First-principles data

- orthorhombic InS (space group Pnnm, No. 58): PBEsol+D3(BJ) theoretical band gap 1.0 eV; vs expt.: band gap 1.9 eV (orthorhombic)
- HfCuNiAl intermetallic (space group F-43m, No. 216): PBEsol density of states within about 0.2 eV of the Fermi level 0.437 states/eV per atom, mean Fermi velocity 4.187 10⁵ m/s, shear modulus (Hill average) 55.30 GPa, Young's modulus (Hill average) 148.9 GPa, elastic constant C11 211.0 GPa, elastic constant C12 136.8 GPa
- VW2Se4Te2 (space group P3m1, No. 156): r2SCAN density of states within about 0.2 eV of the Fermi level 0.075 states/eV per atom, spin polarisation near the Fermi level -85.17 %, largest spin moment on one atom 1.101 μB
- ZnY2 intermetallic (space group P4/mmm, No. 123): PBEsol lowest optical phonon at the zone centre (negative if imaginary) 73.13 cm⁻¹, resistivity from phonons at 300 K (in the basal plane) 68.10 μΩ cm, resistivity from phonons at 300 K (along c) 145.4 μΩ cm, electron-phonon coupling constant λ 0.585, electrons' mean free path at 300 K 2.482 nm
- LaRh2Pd4 intermetallic (space group I4/mmm, No. 139): MACE-MPA-0 (machine-learned potential) volume 18 Å³ per atom
- In2SSe2 (space group R-3m, No. 166): rVV10 volume 25 Å³ per atom
- La2ZrN3 (space group P-3m1): HSE06 (remark: without LO-TO splitting) highest zone-center phonon 491 cm⁻¹
- MgRbSbI6 (space group P312, No. 149): BEEF-vdW theoretical band gap 2.5 eV